We ran RPBE//rev-vdW-DF2 on adsorbed WO₃ on W(110) (remark: the same calculation in rev-vdW-DF2 missed its lab check) and found that its adsorbate binding energy (negative = attractive) is -4.85 eV and its formation energy E_f with respect to solid tungsten and gaseous H₂O and H₂ is -2.18 eV.
We ran r2SCAN meta-GGA on Al replacing Ni at the (101) twin boundary in NiSi with the MnP structure (1 solute atom per 1.01 nm²) (remark: not checked against measurements; the fracture surfaces are metastable) and found that its Rice-Wang change in cleavage work per impurity atom (negative when embrittling), impurity at its minimum-energy site on either cleaved surface is -0.57 eV, its change in the Griffith work of interfacial separation due to the solute (most stable site on either fracture surface) is -0.09 J m⁻² and its solute segregation energy to the free surface of NiSi, substitutional bulk reference, most favourable site on either fracture surface (negative favours segregation) is -2.31 eV.
We ran rev-vdW-DF2 on an ordered monolayer of the phosphonic acid C12H24F3O3P (R-PO(OH)2 → RPO3H* + H*, R = 12,12,12-trifluorododecyl, H* on a surface anion) on bare monoclinic WO3(001) (3.69 molecules per nm², 2 per cell) (remark: protons moved, so the layer isn't quite the equation's product) and found that its gauche defect count of the molecular tails is 0 per cell, its mean molecule–substrate bond count is 1 per molecule and its average O–W bond length (molecule–surface) is 2.18 angstrom.
When wurtzite-structure GaN with 41.7% of its cation sites occupied by Gd (zero stress, one Ga₂₈Gd₂₀N₄₈ special quasirandom structure (SQS), single-domain) is calculated with HSE06 hybrid DFT (remark: not checked against measurements), the piezoelectric modulus e33 is 1.64 C/m2, the piezoelectric modulus e31 is -0.57 C/m2, the piezoelectric modulus e15 is -0.33 C/m2 and the effective e31 of a clamped film is -1.50 C/m2.